Calculated properties

gas-phase reaction Hf(CH3)2Cp2 + SiF(OSiH3)3 → Hf(CH3)Cp2F + Si(CH3)(OSiH3)3, second reactant: a molecular model of a fluoride; surface modeled: silica by ωB97X-D3(BJ) => reacting Hf-C bond length in reactant 1 2.25 angstrom, BO_Mayer(Hf–C) of the reacting bond in reactant 1 1.07, Hirshfeld charge of Hf in the first reactant 0.53 e, length of the reacting Si–F bond in the second reactant 1.58 angstrom, Mayer bond index for the Si-F bond that reacts in the second reactant 1.22, Hirshfeld charge of the reacting Si atom in the second reactant 0.63 e
gaseous HfMe(OMe), name: methoxo(methyl)hafnium by ωB97X-D3(BJ) => Hf–C distance (center to ligand) 2.181 angstrom, Hf–O distance 1.892 angstrom, carbon–hafnium–oxygen angle 132 degrees
reactant complex of the gas-phase reaction Hf(N(CH3)2)3Cp + HOSiH2OSiH2OH → Hf(OSiH2OSiH2OH)(N(CH3)2)3 + CpH, singlet; path: proton relay through the neighboring OH; second reactant: a molecular model of a pair of neighbouring silanols; surface modeled: silica by ωB97X-D3(BJ) => Hf-C bond length (bond that breaks during the reaction) 2.50 angstrom, Hf-C Mayer bond order (bond broken by the reaction) 1.77, H-O distance (shorter bond that the reaction breaks) 0.96 Å, H-O Mayer bond order (shorter bond that the reaction breaks) 0.94, H-O distance (longer bond that the reaction breaks) 0.97 Å, H-O Mayer bond order (longer bond that the reaction breaks) 0.89
gaseous HfCp⁻, triplet, anion of: (cyclopentadienyl)hafnium by ωB97X-D3(BJ) (remark: more diffuse functions might bind the anion more) => Hf–C distance (center to ligand) 2.441 angstrom
transition state of the gas-phase reaction HfCpCl3 + cyclo[OSiH2OSiH2OSiH2OSiH2] → Hf(OSiH2OSiH2OSiH2OSiH2(cyclo[CHCHCHCHCH]))Cl3, singlet path; second reactant: a molecular model of a siloxane ring of four Si; surface modeled: silica by ωB97X-D3(BJ) (remark: another of the model's groups binds in the highest saddle, which may lie too low) => breaking Hf–C bond length 2.61 angstrom, Hf-C Mayer bond order (breaking bond) 1.05, breaking Si–O bond length 1.79 angstrom, Si-O Mayer bond order (breaking bond) 0.75, incipient Hf–O bond distance 2.23 angstrom, Mayer bond order of the incipient Hf···O bond 0.39
product complex of the gas-phase reaction HfCp2Cl2 + Si(OH)(NH2)3 → Hf(OSi(NH2)3)CpCl2 + CpH, singlet; second reactant: a molecular model of a silanol on nitride; surface modeled: silicon nitride by ωB97X-D3(BJ) => Hf-C bond length (bond that breaks during the reaction) 3.71 angstrom, Hf-C Mayer bond order (bond broken by the reaction) 0.05, H-O bond length (bond that breaks during the reaction) 3.05 angstrom, H-O Mayer bond order (bond broken by the reaction) 0.00, r_Hf–O (bond formed during the reaction) 2.02 angstrom, Mayer bond order (MBO) of the Hf–O bond created during the reaction 0.90
gaseous Hf(CH2Ph)(NMe2)3 by PBE0-D3(BJ) => distance from the central Hf to the ligand C atom 2.268 angstrom, distance from the central Hf to the ligand N atom 2.019 angstrom, IAO atomic charge at the Hf center 1.36 e, Q_Bader of the central Hf 2.38 e